Computed values

4H-SiC in P63mc, Zn on C's site, on the 2b site with 4 Si neighbours at a mean 1.88 Å; r2SCAN (remark: this charge state isn't settled); minimum Zn–Si interatomic distance in charge state +2 2.20 angstrom; Zn dopant offset from the lattice site at q = +2 0.08 angstrom; minimum Zn–Si interatomic distance in charge state 0 2.12 angstrom; Zn dopant offset from the lattice site at q = 0 0.07 angstrom